Simulation summary

With hybrid DFT (HSE06), we obtain for an arsenic substitutional on selenium in zinc blende SeZn a nearest-neighbour distance dNN of As (neighbour: Zn), charge 0 of 2.39 Å and an off-center distance of the As dopant, charge state 0 of 0.06 Å.